{"formula": "BiSbTe3", "sg": "#10", "case": "C_Sb, atomically ordered alloy", "xc": "HSE06 hybrid DFT", "dNN(C–Te) at q = +1 [Å]": 2.06, "C off-site displacement, q = +1 [Å]": 1.36, "dNN(C–Te) at q = 0 [Å]": 2.09, "C off-site displacement, q = 0 [Å]": 1.30, "dNN(C–Te) at q = -1 [Å]": 2.23, "C off-site displacement, q = -1 [Å]": 0.57}